formula  space group  functional  remark  result
H12O4AgHfF12  P-1  r2SCAN+rVV10  the magnetic order is undecided  maximum atomic magnetic moment μ_max 0.39 μB; magnetisation μ0M 0.04 T; E(lowest non-FM order) − E(FM) 0.0 meV per magnetic atom
Al2Ni6Gd3  Im-3m  DFT-r2SCAN  -  maximum atomic magnetic moment μ_max 7.10 μB; magnetisation μ0M 1.48 T; absolute spin polarisation at the Fermi level 32 %; E(lowest non-FM order) − E(FM) 9 meV per magnetic atom
V3GaO8  P2_1/m  DFT-HSE06  -  maximum atomic magnetic moment μ_max 0.72 μB; magnetisation μ0M 0.00 T; E(lowest non-FM order) − E(FM) -9 meV per magnetic atom
Tl2MgGd  P4/mmm  DFT-r2SCAN  -  maximum atomic magnetic moment μ_max 7.30 μB; magnetisation μ0M 0.00 T; absolute spin polarisation at the Fermi level 0.00 %; E(lowest non-FM order) − E(FM) -49 meV per magnetic atom
PtCoTi  I4mm  DFT-r2SCAN  -  maximum atomic magnetic moment μ_max 1.72 μB; magnetisation μ0M 0.36 T; absolute spin polarisation at the Fermi level 36 %; E(lowest non-FM order) − E(FM) 16 meV per magnetic atom
Sn16Zn15ZrSb16P16  P1  r2SCAN+rVV10  the magnetic order is undecided  maximum atomic magnetic moment μ_max 0.58 μB; magnetisation μ0M 0.00 T; absolute spin polarisation at the Fermi level 0.00 %; E(lowest non-FM order) − E(FM) -4 meV per magnetic atom
SnMnAg2Te4  I-42m  DFT-r2SCAN  -  maximum atomic magnetic moment μ_max 4.38 μB; magnetisation μ0M 0.00 T; E(lowest non-FM order) − E(FM) -14 meV per magnetic atom
Hf2TcCo  Fm-3m  DFT-r2SCAN  -  maximum atomic magnetic moment μ_max 1.21 μB; magnetisation μ0M 0.00 T; absolute spin polarisation at the Fermi level 0.00 %; E(lowest non-FM order) − E(FM) -58 meV per magnetic atom
Ba24GeNb15O64  R3m  DFT-r2SCAN  the magnetic order is undecided  maximum atomic magnetic moment μ_max 0.31 μB; magnetisation μ0M 0.01 T; absolute spin polarisation at the Fermi level 100 %
Hf2Zr2Co2In5  Pbam  DFT-r2SCAN  -  maximum atomic magnetic moment μ_max 1.31 μB; magnetisation μ0M 0.00 T; absolute spin polarisation at the Fermi level 0.00 %; E(lowest non-FM order) − E(FM) -70.8 meV per magnetic atom
SnNi8Zn7O16  R-3m  r2SCAN+U  -  maximum atomic magnetic moment μ_max 1.69 μB; magnetisation μ0M 0.00 T; E(lowest non-FM order) − E(FM) -11 meV per magnetic atom
nickel selenate (NiSeO4)  Cmcm  r2SCAN+U+rVV10  -  maximum atomic magnetic moment μ_max 1.71 μB; magnetisation μ0M 0.00 T; E(lowest non-FM order) − E(FM) -13 meV per magnetic atom
MnLu8Ge3O20  P1  DFT-r2SCAN  the magnetic order is undecided  maximum atomic magnetic moment μ_max 2.25 μB; magnetisation μ0M 0.08 T; E(lowest non-FM order) − E(FM) 0.0 meV per magnetic atom
MoZn35O36  P3m1  DFT-r2SCAN  the magnetic order is undecided  maximum atomic magnetic moment μ_max 0.99 μB; magnetisation μ0M 0.03 T; absolute spin polarisation at the Fermi level 7 %; E(lowest non-FM order) − E(FM) 0.0 meV per magnetic atom
Pr7UN8  Fm-3m  r2SCAN+rVV10  4f moments left out  maximum atomic magnetic moment μ_max 1.02 μB; magnetisation μ0M 0.05 T; absolute spin polarisation at the Fermi level 26 %; E(lowest non-FM order) − E(FM) 6 meV per magnetic atom
ReLa16O16Se3S8  Cm  DFT-r2SCAN  -  maximum atomic magnetic moment μ_max 1.52 μB; magnetisation μ0M 0.00 T; E(lowest non-FM order) − E(FM) -3 meV per magnetic atom